Computed values

Mo4W2TaTi2 (space group #12), (100)-oriented surface, 12.7 Å thick layer | HSE12s | work function 4.2 eV
LiMgPtSb (space group F-43m), (110) surface, 9.1 Å film | DFT (r2SCAN) | work function 2.5 eV
MgPdGa (space group I4mm), (100) surface, 6.5 Å film | WC | work function 3.5 eV
Ga3Zr5 (space group #140), (101)-oriented surface, 4.8 Å thick layer | hybrid DFT (HSE06) | work function 3.6 eV
Ta2HfGe2 (space group #127), (100)-oriented surface, 13.9 Å thick layer | r²SCAN+SOC | work function 4.4 eV
BiInS2, slab cut parallel to the (100) plane, ~12 Å thick, indexed on the ordered crystal's axes, outermost S replaced by O | hybrid DFT (HSE06) (remark: doubtful) | work function 4.0 eV
Rh3Ti2Y (space group #123), (110)-oriented surface, 8.7 Å thick layer | DFT (PBEsol) | work function 3.8 eV
Cu5Rh (space group #155), (10-10)-oriented surface, 7.6 Å thick layer | hybrid DFT (HSE06) | work function 4.4 eV
Heusler AlNi2V, (110)-oriented surface, 8.1 Å thick layer | mBEEF | work function 4.7 eV
Cu4Pt (space group #139), (110)-oriented surface, 5.8 Å thick layer | DFT (r2SCAN) | work function 5.0 eV
SnAg (space group #87), (100)-oriented surface, 15.9 Å thick layer | hybrid DFT (HSE06) | work function 4.2 eV
Ta2Rh2In, (001) film, about 8 Å thick (on the ordered crystal's own axes), with Nb for the outermost Ta | DFT (r2SCAN) | work function 4.4 eV
CaMgSb (space group I4/mmm), (100) surface, 6.6 Å film | DFT (PBEsol) | work function 3.6 eV
ZnMgSr (space group #187), (11-20)-oriented surface, 9.6 Å thick layer | DFT (PBEsol) | work function 3.1 eV
CrFeSb4 (space group P2/m), (110) surface, 11.1 Å film | hybrid DFT (HSE06) | work function 4.6 eV
ZrAgAl (space group P-6m2), (11-20) surface, 4.5 Å film | hybrid DFT (HSE06) | work function 4.1 eV